First-principles data

Calculations on the reaction AlCl3* → AlCl2* + Cl* on Al-terminated γ-TiAl(110) precovered with 4.4 N(CH3)2 per nm² (A = 1.37 nm²) with RPBE//rev-vdW-DF2 (remark: the saddle has no imaginary mode on a rigid slab; the layer rearranges into a higher form than its reference, and a lower one may exist; any barrier to entering the layer is left out) yield an apparent activation barrier, referenced to the gas-phase reactant of 1.12 eV.

Calculations on the reaction Ru(EtCp)2* → Ru(EtCp)* + (EtCp)* on Ru(10-15) precovered with 11.8 H per nm² (A = 1.69 nm²) with RPBE//rev-vdW-DF2 yield an apparent activation barrier, referenced to the gas-phase reactant of 2.06 eV and a change in apparent activation energy relative to the clean surface, both measured from the gas phase of 1.77 eV.

Calculations on the elementary step MoOCl3* → MoCl3* + O* on CO-covered Mo(110) with 10.7 preadsorbed CO per nm² (A = 1.12 nm²) with r²SCAN+rVV10//rev-vdW-DF2 (remark: the same calculation in rev-vdW-DF2 missed its lab check on clean surfaces' barriers; the saddle has no imaginary mode on a rigid slab; an earlier saddle may be higher; the top lies below the separated reactants or products) yield an apparent activation barrier, referenced to the gas-phase reactant of -1.48 eV and a change in apparent activation energy relative to the clean surface, both measured from the gas phase of 3.71 eV.

Calculations on the dissociation of adsorbed Al(C2H5)3 into adsorbed Al(C2H5)2 and C2H5 on the Al/Rh-terminated RhAl(110) surface bearing 9.9 F atoms per nm² (A = 1.01 nm²) with rev-vdW-DF2 (remark: this method missed its lab check on clean surfaces' barriers; the layer has a lower arrangement that the search missed; the surface itself rearranges; counts from the reactant's rearranged layer; the top may be too high, as its layer is in a higher form than the reactant's; the search may have missed a lower arrangement of the layer; may include a further rebuilding of the surface; any barrier to entering the layer is left out) yield an apparent activation barrier, referenced to the gas-phase reactant of -2.15 eV.

Calculations on the reaction H2O* → OH* + H* on Rh(111) precovered with 1.9 acac per nm² (1.57 nm² cell, acac: acetylacetonate) with optB88-vdW//rev-vdW-DF2 (remark: the same calculation in rev-vdW-DF2 missed its lab check on clean surfaces' barriers; any barrier to entering the layer is left out) yield an apparent activation barrier, referenced to the gas-phase reactant of 0.21 eV.

With RPBE//rev-vdW-DF2, we obtain for H elimination from the amidinate complex Ir(Me-amd)(CO)2* to Ir(CH3NC(CH3)NCH2)(CO)2* + H* on the NH-covered (5.6 per nm²) (111) face of iridium (1.61 nm² cell, Me-amd: N,N'-dimethylacetamidinate) (remark: the layer has a lower arrangement that the search missed; the layer rearranges into a higher form than its reference, and a lower one may exist; the search may have missed a lower arrangement of the layer) an apparent activation barrier, referenced to the gas-phase reactant of 1.54 eV and a change in apparent activation energy relative to the clean surface, both measured from the gas phase of 1.73 eV.

With RPBE//rev-vdW-DF2, we obtain for the reaction Co(iPr-amd)2* → Co(CH3CH(CH3)NC(CH3)NC(CH3)CH3)(iPr-amd)* + H* on Co/Si-terminated CoSi(100) precovered with 0.6 iPr-amd per nm² (1.56 nm² cell, iPr-amd: N,N'-diisopropylacetamidinate) (remark: DFT didn't follow the whole path; may be bound too weakly, as this method favours another spin) an apparent activation barrier, referenced to the gas-phase reactant of 3.72 eV and a change in apparent activation energy relative to the clean surface, both measured from the gas phase of 3.13 eV.

With RPBE//rev-vdW-DF2, we obtain for the reaction SiH3N(CH3)2* → N(CH3)2* + SiH3* on Si-terminated PtSi(011) (axes b < a < c) precovered with 5.1 F per nm² (A = 1.58 nm²) (remark: the surface itself rearranges; the layer rearranges into a higher form than its reference, and a lower one may exist; any barrier to entering the layer is left out) an apparent activation barrier, referenced to the gas-phase reactant of 1.60 eV.

With optB88-vdW//rev-vdW-DF2, we obtain for the reaction Ni(iPr-dad)2* → Ni(CH3CH(CH3)NCHCHNC(CH3)CH3)(iPr-dad)* + H* on Al/Ni-terminated NiAl(110) precovered with 1.8 CH3CH(CH2)CH3 per nm² (1.64 nm² cell, iPr-dad: 1,4-diisopropyl-1,4-diazabutadiene) (remark: the same calculation in rev-vdW-DF2 missed its lab check on clean surfaces' barriers; any barrier to entering the layer is left out) an apparent activation barrier, referenced to the gas-phase reactant of -0.82 eV.

With optB88-vdW//rev-vdW-DF2, we obtain for the reaction SiHCl3* → SiCl3* + H* on Si-terminated C54-TiSi2(111) precovered with 8.8 CH3 per nm² (1.36 nm² cell) (remark: the same calculation in rev-vdW-DF2 missed its lab check on clean surfaces' barriers; the barrier may be too high, as the path starts above the reactants' lowest state; the surface itself rearranges; the layer rearranges into a higher form than its reference, and a lower one may exist; may include a further rebuilding of the surface; a lower path, on which other bonds change too, may exist; the barrier may be too low, as DFT didn't follow the whole path) an apparent activation barrier, referenced to the gas-phase reactant of 1.14 eV.

With RPBE//rev-vdW-DF2, we obtain for HF* → F* + H* on Al-terminated Al3Ti(110) with 15.0 F/nm² preadsorbed (A = 1.4 nm²) (remark: the layer has a lower arrangement that the search missed; the barrier may be too high, as the path starts above the reactants' lowest state; the surface itself rearranges; counts from the reactant's rearranged layer; the top may be too high, as its layer is in a higher form than the reactant's; may include a further rebuilding of the surface; a lower path, on which other bonds change too, may exist; the saddle is mainly another motion than the bond's breaking) an apparent activation barrier, referenced to the gas-phase reactant of 2.00 eV and a change in apparent activation energy relative to the clean surface, both measured from the gas phase of 1.84 eV.

Calculations on Si2Cl6* → 2 SiCl3* over Ta-covered, Si-terminated TaSi2(10-12) at an Ta density of 17.7 nm⁻² (A = 1.53 nm²) with rev-vdW-DF2 (remark: this method missed its lab check on clean surfaces' barriers; the layer has a lower arrangement that the search missed; only an estimate, as no saddle converged; a reactant or product has no intact minimum) yield an apparent activation barrier, referenced to the gas-phase reactant of -1.68 eV.

With RPBE//rev-vdW-DF2, we obtain for SiH3Cl* ⟶ SiH3* + Cl* on a 9.1 nm⁻² Cl-precovered, Si-terminated NbSi2(10-12) surface (A = 1.53 nm²) (remark: the layer has a lower arrangement that the search missed; the barrier may be too high, as the path starts above the reactants' lowest state; the surface itself rearranges; counts from the reactant's rearranged layer; the top may be too high, as its layer is in a higher form than the reactant's; the search may have missed a lower arrangement of the layer; may include a further rebuilding of the surface) an apparent activation barrier, referenced to the gas-phase reactant of 3.40 eV.

With RPBE//rev-vdW-DF2, we obtain for the reaction Ru(EtCp)2* → Ru(EtCp)* + (EtCp)* on Al-terminated RuAl(100) precovered with 2.5 CH3 per nm² (A = 1.61 nm²) (remark: the saddle has no imaginary mode on a rigid slab; DFT didn't follow the whole path) an apparent activation barrier, referenced to the gas-phase reactant of 2.92 eV.

Calculations on Cl loss from SiH2Cl2* to give SiH2Cl* and Cl* on the Si-terminated (112) facet of tetragonal-phase WSi2 already carrying 18.5 W adatoms per nm² (A = 1.24 nm²) with rev-vdW-DF2 (remark: this method missed its lab check on clean surfaces' barriers; the layer is metastable; only an estimate, as no saddle converged; further bonds break past the saddle) yield an apparent activation barrier, referenced to the gas-phase reactant of -3.80 eV.

With RPBE//rev-vdW-DF2, we obtain for the reaction Mo((CH3)3CN)2(N(CH3)2)2* → Mo((CH3)3CN)2(N(CH3)2)* + N(CH3)2* on Si-terminated tetragonal MoSi2(112) precovered with 1.8 (CH3)3CN per nm² (1.65 nm² cell) (remark: the barrier may be far too high, as the path may not begin at the reactant's lowest pose; the surface itself rearranges; the layer rearranges into a higher form than its reference, and a lower one may exist) an apparent activation barrier, referenced to the gas-phase reactant of 3.67 eV.

Calculations on the reaction SiH2Cl2* → SiHCl2* + H* on Si-terminated Mo3Si(110) precovered with 5.9 I per nm² (1.35 nm² cell) with rev-vdW-DF2 (remark: this method missed its lab check on clean surfaces' barriers; any barrier to entering the layer is left out) yield an apparent activation barrier, referenced to the gas-phase reactant of 0.77 eV.

With optB88-vdW//rev-vdW-DF2, we obtain for cyclo[C(CH3)(SiI3)CHCHCHCH]* → cyclo[C(CH3)(SiI2)CHCHCHCH]* + I* over Si-terminated HfSi(210) in the b < c < a axis setting (remark: the same calculation in rev-vdW-DF2 missed its lab check; the barrier may be too low, as DFT didn't follow the whole path; it probably has a faster way to split; the top lies below the separated reactants or products) an apparent activation barrier, referenced to the gas-phase reactant of -2.49 eV.

Calculations on the reaction Cu(hfac)(cod)* → Cu(hfac)* + cod* on Al-terminated θ-CuAl2(001) precovered with 13.7 H per nm² (1.83 nm² cell, cod: 1,5-cyclooctadiene, hfac: hexafluoroacetylacetonate) with RPBE//rev-vdW-DF2 (remark: the barrier may be too high, as the path starts above the reactants' lowest state; the surface itself rearranges; the layer rearranges into a higher form than its reference, and a lower one may exist; may include a further rebuilding of the surface; the path may rise further; any barrier to entering the layer is left out; only an estimate, as no saddle converged; further bonds break past the saddle) yield an apparent activation barrier, referenced to the gas-phase reactant of 0.57 eV.

With rev-vdW-DF2, we obtain for the reaction Ni(CH2CHCH2)(Cp)* → Ni(CH2CCH2)(Cp)* + H* on Si-terminated NiSi2(111) precovered with 5.2 CH2CHCH2 per nm² (A = 1.15 nm²) (remark: this method missed its lab check on clean surfaces' barriers; the layer has a lower arrangement that the search missed; the surface itself rearranges; counts from the reactant's rearranged layer; the top may be too high, as its layer is in a higher form than the reactant's; the search may have missed a lower arrangement of the layer) an apparent activation barrier, referenced to the gas-phase reactant of 1.90 eV.

With RPBE//rev-vdW-DF2, we obtain for *SiH3OCH3 decomposition to *CH3O + *SiH3 over the Si-terminated (021) facet of ZrSi2 (lattice constants c < a < b) an apparent activation barrier, referenced to the gas-phase reactant of 0.33 eV.